When Be2PbSb4Sn in I-4 is calculated with vdW-DF2, the DOS near EF (about ±0.4 eV) is 0.186 states/eV per atom and the enthalpy of mixing ΔH_mix from the I-42d end members BeSnSb2 and BePbSb2 is 1.780 meV/atom.
We ran HSE06 on SnGe2SiS8 in P2 and found that its ρ_calc is 2.998 g cm⁻³, its mean NN distance is 2.199 Å, its cell length a is 5.747 Å, its length of lattice vector b is 9.165 Å, its cell parameter along the c axis is 5.768 Å and its cell angle beta (conventional cell) is 90.00 deg.
We ran PET-OMAD-S (machine-learned potential) on the (10-10) Mg3Rh2Y3Zn surface in P-62m (12.8 Å film) and found that its surface energy is 1.13 J/m².
When the (001) surface of Pd2AsSe in P21/c (14.2 Å film) is calculated with TM, the DOS near EF (about ±0.2 eV) is 0.502 states/eV per atom.
We ran PBEsol on a (311) slab of awaruite (FeNi3) (5.3 Å film) and found that its DOS near EF (about ±0.2 eV) is 1.118 states/eV per atom, its spin polarization near the Fermi level is -70.96 % and its maximum atom-resolved spin moment is 3.053 μB.
We ran r2SCAN on Ca_Ba (next to 3 Ba, 12 Mg and 1 Sr) in ordered Ba0.75Sr0.25Mg2 in P3m1 (1 in 9) and found that its DOS near EF (about ±0.4 eV) is 0.737 states/eV per atom.
When Li substituting for Al in RuAl2 in Fddd (1 in 16) is calculated with r2SCAN, the cell length a is 4.662 Å, the length of lattice vector b is 7.945 Å, the cell parameter along the c axis is 8.863 Å, the average distance from the dopant site to its 10 nearest neighbors is 2.632 Å and the change in cell volume per atom is -0.477 %.
We ran r2SCAN on neutral Vac_O (site 4 of 10) in ordered MgHf0.5Ti1.5O5 in Cm (48-atom cell) and found that its calculated widest band gap in the vicinity of the Fermi level is 2.719 eV and its calculated HOMO-LUMO energy gap ΔEHL is 0.509 eV.